DFT results

hexagonal LaSeF (101̄4) on a cubic CaSe (100) substrate, coincidence cell 2 was studied in r²SCAN+rVV10 with HSE06 band edges, where its valence band discontinuity ΔEv (positive if higher in LaSeF) equals -0.572 eV and its conduction band discontinuity ΔEc (positive if higher in LaSeF) equals -0.970 eV.
Within r²SCAN+rVV10 with HSE06 band edges, tetragonal AgAlSe₂ (103) on a rhombohedral MoS₂ (0001) substrate is found to have a valence band discontinuity ΔEv (positive if higher in AgAlSe₂) of -0.435 eV and a conduction band discontinuity ΔEc (positive if higher in AgAlSe₂) of 0.466 eV.